{"compound": "Ni3FeP4O16", "space_group": "Pm, No. 6", "method": "r²SCAN+U", "mean Bader charge (Ni) [e]": 1.55, "mean Bader charge (Fe) [e]": 2.04, "mean Bader charge (P) [e]": 3.86, "mean Bader charge (O) [e]": -1.38}
{"compound": "SnIr2Sr2", "space_group": "C2/c, No. 15", "method": "DFT-r2SCAN", "mean Bader charge (Sr) [e]": 1.34, "mean Bader charge (Ir) [e]": -1.35, "mean Bader charge (Sn) [e]": 0.02}